First-principles data

When Sn₃Ag₈ in No. 12 is calculated with SevenNet-0 (machine-learned potential), the modulus of rigidity (Hill average) is 9.21 GPa, the VRH-averaged elastic modulus E is 26.44 GPa, the Poisson's ratio νH in the Hill approximation is 0.435, the vL (polycrystal) is 2.933 km/s, the polycrystalline transverse sound velocity is 0.996 km/s and the θD from the mean sound velocity is 124.6 K. When YOBr in R-3m is calculated with PET-OMAD-S+D3(BJ) (machine-learned potential), the modulus of rigidity (Hill average) is 23.55 GPa, the VRH-averaged elastic modulus E is 61.05 GPa, the elastic constant C11 is 126.0 GPa, the elastic constant C12 is 52.25 GPa, the elastic constant C13 is 19.67 GPa and the elastic constant C33 is 59.36 GPa. We ran MACE-MPA-0 (machine-learned potential) on Ni₅CoFeMn in No. 38 and found that its modulus of rigidity (Hill average) is 98.19 GPa, its VRH-averaged elastic modulus E is 251.6 GPa, its Poisson's ratio νH in the Hill approximation is 0.281, its vL (polycrystal) is 6.161 km/s, its polycrystalline transverse sound velocity is 3.398 km/s and its θD from the mean sound velocity is 502.3 K. When Ce₂BaO₄ in No. 63 is calculated with MACE-MPA-0 (machine-learned potential), the modulus of rigidity (Hill average) is 40.22 GPa, the VRH-averaged elastic modulus E is 104.9 GPa, the Poisson's ratio νH in the Hill approximation is 0.304, the vL (polycrystal) is 4.681 km/s, the polycrystalline transverse sound velocity is 2.484 km/s and the θD from the mean sound velocity is 318.2 K. We ran PET-OMat-S (machine-learned potential) on MoW in No. 227 and found that its modulus of rigidity (Hill average) is 128.6 GPa, its VRH-averaged elastic modulus E is 333.1 GPa, its elastic constant C11 is 472.0 GPa, its elastic constant C12 is 170.7 GPa, its elastic constant C44 is 115.7 GPa and its Poisson's ratio νH in the Hill approximation is 0.295. We ran MACE-MPA-0 (machine-learned potential) on Sc₆C in No. 162 and found that its modulus of rigidity (Hill average) is 24.49 GPa, its VRH-averaged elastic modulus E is 62.52 GPa, its elastic constant C11 is 90.60 GPa, its elastic constant C12 is 27.99 GPa, its elastic constant C13 is 22.08 GPa and its elastic constant C33 is 93.74 GPa. When RhSeBr in No. 156 is calculated with rev-vdW-DF2, the modulus of rigidity (Hill average) is 18.29 GPa, the VRH-averaged elastic modulus E is 46.86 GPa, the elastic constant C11 is 106.5 GPa, the elastic constant C12 is 33.29 GPa and the elastic constant C13 is 20.27 GPa. When NaO₂Cl in No. 15 is calculated with MACE-MPA-0 (machine-learned potential), the modulus of rigidity (Hill average) is 10.51 GPa, the VRH-averaged elastic modulus E is 27.19 GPa, the Poisson's ratio νH in the Hill approximation is 0.293, the vL (polycrystal) is 3.903 km/s, the polycrystalline transverse sound velocity is 2.111 km/s and the θD from the mean sound velocity is 278.9 K. We ran PET-OMAD-S (machine-learned potential) on RhIr₂Se₈ in No. 2 and found that its modulus of rigidity (Hill average) is 54.65 GPa, its VRH-averaged elastic modulus E is 134.4 GPa, its Poisson's ratio νH in the Hill approximation is 0.230, its vL (polycrystal) is 4.196 km/s, its polycrystalline transverse sound velocity is 2.486 km/s and its θD from the mean sound velocity is 306.7 K. When CuHf₆Te₂ in No. 189 is calculated with PET-MAD-S 1.6 (machine-learned potential), the modulus of rigidity (Hill average) is 67.82 GPa, the VRH-averaged elastic modulus E is 171.9 GPa, the elastic constant C11 is 217.1 GPa, the elastic constant C12 is 78.34 GPa, the elastic constant C13 is 84.47 GPa and the elastic constant C33 is 183.8 GPa. We ran PET-OMat-S (machine-learned potential) on Pt₂Co₅ in No. 12 and found that its modulus of rigidity (Hill average) is 89.15 GPa, its VRH-averaged elastic modulus E is 210.9 GPa, its Poisson's ratio νH in the Hill approximation is 0.183, its vL (polycrystal) is 4.176 km/s, its polycrystalline transverse sound velocity is 2.602 km/s and its θD from the mean sound velocity is 369.4 K. When PdPtCo₂ in No. 47 is calculated with PET-OMat-S (machine-learned potential), the modulus of rigidity (Hill average) is 88.80 GPa, the VRH-averaged elastic modulus E is 222.2 GPa, the Poisson's ratio νH in the Hill approximation is 0.251, the vL (polycrystal) is 4.531 km/s, the polycrystalline transverse sound velocity is 2.611 km/s and the θD from the mean sound velocity is 363.7 K. We ran MACE-MPA-0 (machine-learned potential) on GaY₈Sb₃Te₄ in No. 166 and found that its modulus of rigidity (Hill average) is 32.57 GPa, its VRH-averaged elastic modulus E is 81.60 GPa, its elastic constant C11 is 95.99 GPa, its elastic constant C12 is 28.59 GPa, its elastic constant C13 is 40.58 GPa and its elastic constant C33 is 83.57 GPa. When Mn₄MgS₃Se₂ in No. 160 (same cell size and shape as MgCd₄S₃Se₂) is calculated with MACE-MPA-0 (machine-learned potential), the modulus of rigidity (Hill average) is 17.46 GPa, the VRH-averaged elastic modulus E is 45.00 GPa, the elastic constant C11 is 61.87 GPa, the elastic constant C12 is 23.92 GPa, the elastic constant C13 is 20.00 GPa and the elastic constant C33 is 67.84 GPa. When Pt₃Ru in No. 221 is calculated with PET-OMat-S (machine-learned potential), the modulus of rigidity (Hill average) is 79.32 GPa, the VRH-averaged elastic modulus E is 213.7 GPa, the elastic constant C11 is 309.4 GPa, the elastic constant C12 is 193.8 GPa, the elastic constant C44 is 98.06 GPa and the Poisson's ratio νH in the Hill approximation is 0.347. When PbInIO₆ in No. 149 is calculated with MACE-MPA-0 (machine-learned potential), the modulus of rigidity (Hill average) is 34.00 GPa, the VRH-averaged elastic modulus E is 88.10 GPa, the elastic constant C11 is 157.4 GPa, the elastic constant C12 is 83.34 GPa, the elastic constant C13 is 35.62 GPa and the elastic constant C33 is 81.08 GPa. When LaPtSbO6 in P312 is calculated with SevenNet-l3i5 (machine-learned potential), the modulus of rigidity (Hill average) is 43.71 GPa, the VRH-averaged elastic modulus E is 118.3 GPa, the elastic constant C11 is 210.8 GPa, the elastic constant C12 is 126.3 GPa, the elastic constant C13 is 100.5 GPa and the elastic constant C33 is 160.1 GPa. When Sr₆SiGeO₂ in No. 123 is calculated with PBEsol, the modulus of rigidity (Hill average) is 40.67 GPa, the VRH-averaged elastic modulus E is 96.59 GPa, the elastic constant C11 is 108.6 GPa, the elastic constant C12 is 23.08 GPa, the elastic constant C13 is 22.88 GPa and the elastic constant C33 is 108.8 GPa. When Mg4Au3In in P4/mmm is calculated with PET-OMat-S (machine-learned potential), the modulus of rigidity (Hill average) is 24.15 GPa, the VRH-averaged elastic modulus E is 64.87 GPa, the elastic constant C11 is 115.9 GPa, the elastic constant C12 is 31.66 GPa, the elastic constant C13 is 62.75 GPa and the elastic constant C33 is 76.70 GPa. We ran MACE-MPA-0 (machine-learned potential) on MoVTi₃N₅ in No. 160 and found that its modulus of rigidity (Hill average) is 122.7 GPa, its VRH-averaged elastic modulus E is 317.5 GPa, its elastic constant C11 is 428.3 GPa, its elastic constant C12 is 165.6 GPa, its elastic constant C13 is 197.8 GPa and its elastic constant C33 is 340.1 GPa. When Mo3Ru4Ti in I4/mmm is calculated with PET-OMat-S (machine-learned potential), the modulus of rigidity (Hill average) is 52.81 GPa, the VRH-averaged elastic modulus E is 147.7 GPa, the elastic constant C11 is 295.4 GPa, the elastic constant C12 is 195.1 GPa, the elastic constant C13 is 233.7 GPa and the elastic constant C33 is 276.7 GPa. We ran MACE-MPA-0 (machine-learned potential) on InFeMnV in No. 216 and found that its modulus of rigidity (Hill average) is 55.94 GPa, its VRH-averaged elastic modulus E is 145.6 GPa, its elastic constant C11 is 167.8 GPa, its elastic constant C12 is 99.50 GPa, its elastic constant C44 is 77.83 GPa and its Poisson's ratio νH in the Hill approximation is 0.301. When Cd₂AsN₃ in No. 36 is calculated with MACE-MPA-0 (machine-learned potential), the modulus of rigidity (Hill average) is 34.41 GPa, the VRH-averaged elastic modulus E is 93.03 GPa, the Poisson's ratio νH in the Hill approximation is 0.352, the vL (polycrystal) is 4.850 km/s, the polycrystalline transverse sound velocity is 2.319 km/s and the θD from the mean sound velocity is 316.4 K. We ran MACE-MPA-0 (machine-learned potential) on TaNbFe4 in P-3m1 and found that its modulus of rigidity (Hill average) is 50.11 GPa, its VRH-averaged elastic modulus E is 136.6 GPa, its elastic constant C11 is 228.4 GPa, its elastic constant C12 is 123.4 GPa, its elastic constant C13 is 128.4 GPa and its elastic constant C33 is 288.5 GPa.